Computed values

When hexafluorobutadiene adsorbed on aminated monoclinic HfO2(001), with 3.8 bridging NH2 and 3.8 bridging OH per nm² (molecularly adsorbed at 0.95 per nm²) is calculated with r²SCAN+rVV10 (remark: the surface is metastable, as it has a lower form; at best metastable, as a reacted form is lower in r2SCAN+rVV10), the sum of the net atomic Bader charges over the adsorbate is -0.04 e and the adsorbate-induced shift of the vacuum level is -0.20 eV.